{"formula": "monoclinic BaGeTe₃", "sg": "C2/m, No. 12", "xc": "r²SCAN+rVV10 shifted to the HSE06 gap", "long-wavelength limit of the optical refractive index n_∞": 3.09, "electronic contribution to the dielectric constant": 9.52, "real refractive index (589 nm)": 3.38, "birefringence Δn at long wavelengths": 0.359, "optical anisotropy Δn (589 nm)": 0.295, "photon energy at which the direct absorption coefficient reaches 1 μm⁻¹ [eV]": 1.31}
{"formula": "tetragonal AuRb₅O₂Te", "sg": "P4/mmm, No. 123", "xc": "r²SCAN+rVV10 shifted to the HSE06 gap", "long-wavelength limit of the optical refractive index n_∞": 1.82, "electronic contribution to the dielectric constant": 3.32, "real refractive index (589 nm)": 1.89, "birefringence Δn at long wavelengths": 0.111, "optical anisotropy Δn (589 nm)": 0.151, "photon energy at which the direct absorption coefficient reaches 1 μm⁻¹ [eV]": 2.86}
{"formula": "rhombohedral MnMgTl₂O₆", "sg": "R3, No. 146", "xc": "r²SCAN shifted to the HSE06 gap", "long-wavelength limit of the optical refractive index n_∞": 2.46, "electronic contribution to the dielectric constant": 6.05, "real refractive index (589 nm)": 2.65, "birefringence Δn at long wavelengths": 0.169, "optical anisotropy Δn (589 nm)": 0.190, "photon energy at which the direct absorption coefficient reaches 1 μm⁻¹ [eV]": 2.74}
{"formula": "orthorhombic GePTe", "sg": "Pnna, No. 52", "xc": "r²SCAN+rVV10 shifted to the HSE06 gap", "long-wavelength limit of the optical refractive index n_∞": 3.11, "electronic contribution to the dielectric constant": 9.64, "real refractive index (589 nm)": 3.75, "birefringence Δn at long wavelengths": 0.131, "optical anisotropy Δn (589 nm)": 0.348, "photon energy at which the direct absorption coefficient reaches 1 μm⁻¹ [eV]": 1.89}
{"formula": "hexagonal Nb₂Ba₄O₉", "sg": "P6₃/m, No. 176", "xc": "r²SCAN shifted to the HSE06 gap", "long-wavelength limit of the optical refractive index n_∞": 1.95, "electronic contribution to the dielectric constant": 3.78, "real refractive index (589 nm)": 1.98, "birefringence Δn at long wavelengths": 0.071, "optical anisotropy Δn (589 nm)": 0.078, "Abbe value": 35}
{"formula": "tetragonal NiRbPS₄", "sg": "I4/mcm, No. 140", "xc": "r²SCAN+rVV10 shifted to the HSE06 gap", "long-wavelength limit of the optical refractive index n_∞": 1.99, "electronic contribution to the dielectric constant": 3.97, "real refractive index (589 nm)": 2.06, "birefringence Δn at long wavelengths": 0.349, "optical anisotropy Δn (589 nm)": 0.417, "Abbe value": 18}
{"formula": "La2SnCl2", "sg": "P-3m1", "xc": "r²SCAN+rVV10 shifted to the HSE06 gap", "long-wavelength limit of the optical refractive index n_∞": 3.34, "electronic contribution to the dielectric constant": 11.2, "real refractive index (589 nm)": 3.11, "birefringence Δn at long wavelengths": 0.428, "optical anisotropy Δn (589 nm)": 2.303, "photon energy at which the direct absorption coefficient reaches 1 μm⁻¹ [eV]": 1.06}
{"formula": "Fr2NaAsBr6", "sg": "Fm-3m", "xc": "r²SCAN+rVV10 shifted to the HSE06 gap", "long-wavelength limit of the optical refractive index n_∞": 2.06, "electronic contribution to the dielectric constant": 4.23, "real refractive index (589 nm)": 2.17, "Abbe value": 11, "photon energy at which the direct absorption coefficient reaches 1 μm⁻¹ [eV]": 3.43, "calculated optical absorption onset relative to E_g [eV]": 0.24}
{"formula": "CsHgTe", "sg": "Immm", "xc": "r²SCAN+rVV10 shifted to the HSE06 gap", "long-wavelength limit of the optical refractive index n_∞": 2.83, "electronic contribution to the dielectric constant": 8.00, "real refractive index (589 nm)": 3.41, "birefringence Δn at long wavelengths": 1.148, "optical anisotropy Δn (589 nm)": 2.430, "photon energy at which the direct absorption coefficient reaches 1 μm⁻¹ [eV]": 1.05}
{"formula": "tetragonal RhPbNaF₆", "sg": "P4₂nm, No. 102", "xc": "r²SCAN shifted to the HSE06 gap", "long-wavelength limit of the optical refractive index n_∞": 1.65, "electronic contribution to the dielectric constant": 2.72, "real refractive index (589 nm)": 1.68, "birefringence Δn at long wavelengths": 0.023, "optical anisotropy Δn (589 nm)": 0.022, "Abbe value": 32}
{"formula": "orthorhombic Ag₇S₂ClF₂", "sg": "Imm2, No. 44", "xc": "r²SCAN shifted to the HSE06 gap", "long-wavelength limit of the optical refractive index n_∞": 2.50, "electronic contribution to the dielectric constant": 6.25, "real refractive index (589 nm)": 2.87, "birefringence Δn at long wavelengths": 0.160, "optical anisotropy Δn (589 nm)": 0.459, "photon energy at which the direct absorption coefficient reaches 1 μm⁻¹ [eV]": 2.03}
{"formula": "orthorhombic ScCuBaS₃", "sg": "Cmcm, No. 63", "xc": "r²SCAN shifted to the HSE06 gap", "long-wavelength limit of the optical refractive index n_∞": 2.54, "electronic contribution to the dielectric constant": 6.47, "real refractive index (589 nm)": 2.77, "birefringence Δn at long wavelengths": 0.140, "optical anisotropy Δn (589 nm)": 0.192, "photon energy at which the direct absorption coefficient reaches 1 μm⁻¹ [eV]": 2.46}